DFT results

Ti₃NbC₄ [Cmmm] by DFT (r2SCAN) => Ti 3d PDOS at EF (states/eV/Ti atom) 0.29, Nb 4d PDOS at EF (states/eV/Nb atom) 0.31, C 2p PDOS at EF (states/eV/C atom) 0.14
BaNiSn₃ [Pmn2₁] by DFT (r2SCAN) => volume-normalized absorption cross section of a small nanosphere in water (400–700 nm) 17 μm²/μm³, volume-normalized absorption cross section of a small nanosphere in water (700–1350 nm) 4.0 μm²/μm³
CaMg₄Zn₂ [Cmmm] by DFT (r2SCAN) => ħω_p (intraband, unscreened) 6.73 eV, smallest principal value of unscreened ħω_p 6.17 eV, lowest plasmon energy 11.13 eV, plasmonic quality factor −ε1/ε2 at 633 nm 1.3, solar absorptance of an opaque sample 19 %, luminous transmittance of a 10 nm thick film 26 %
Rb₃Ag₂PdCl₉ [P3̄m1] by r2SCAN+rVV10 => Cl 3p electron count per atom (filled states) 5.5, occupied Cl 3p band center relative to the Fermi level -2.69 eV
Na₂SrThCl₈ [P2/m] by r2SCAN+rVV10 => energy separation ΔE to the next valence band 0.05 eV
La₂HfIn₉ [P4/mmm] by DFT (r2SCAN) => electric field gradient Vzz at La 3.04 ×10²¹ V/m², EFG asymmetry parameter η at the La site 0.00, La quadrupolar coupling constant CQ (absolute value) 15.1 MHz, highest NQR transition frequency for La 3.24 MHz, electric field gradient Vzz at Hf -10.9 ×10²¹ V/m², EFG asymmetry parameter η at the Hf site 0.00
MnFeAl₂ [Cmmm] by DFT (r2SCAN) => Mn 3d PDOS at EF (states/eV/Mn atom) 0.47, Fe 3d PDOS at EF (states/eV/Fe atom) 0.52, Al 3p PDOS at EF (states/eV/Al atom) 0.20
Ca3MgAg4 [P4/mmm] by DFT (r2SCAN) (remark: metallic, and in good metals electrons carry most of the heat) => ratio of bulk to shear moduli (K/G) 2.66, speed of longitudinal sound waves 3.65 km s⁻¹, transverse elastic wave velocity vt 1.83 km s⁻¹, average sound velocity 2.05 km s⁻¹, T_Debye 213 K, κL,min 0.50 W m-1 K-1
Ni₅Pt₆Sb [Immm] by DFT (r2SCAN) => average Ni Bader charge 0.42 e, average Pt Bader charge -0.50 e, average Sb Bader charge 0.91 e
FeAl₂TeO₈ [Cmmm] by r2SCAN+U => splitting between the top valence band and the next same-spin band 0.42 eV
Na₂PdF₄ [P2₁/c] by DFT (r2SCAN) => electron effective mass m* 17.00 m_0
In₄SnSe₇ [Pmn2₁] by r2SCAN+rVV10 => average In Bader charge 1.11 e, average Sn Bader charge 0.93 e, average Se Bader charge -0.77 e